At the PBE level, TeO3 [R-3c] (at 15 GPa) shows a min. optical phonon freq. at Γ (imag. as negative) of 203.5 cm⁻¹.

At the PBE level, AgCu3O2 [Cmce] shows a m$_e$* of 1.46 m_0.